DFT results

1. MnVCo6Al4 (space group I4/mmm, no. 139): PBEsol+DMFT max. long-lived d moment (PM state) 3.325 μ_B, largest unscreened (instantaneous) d-shell local moment 3.534 μ_B
2. Fe9Zn2Cd (space group Cmmm, no. 65): PBEsol+DMFT max. long-lived d moment (PM state) 1.281 μ_B, largest unscreened (instantaneous) d-shell local moment 2.127 μ_B, quasiparticle mass enhancement 2.801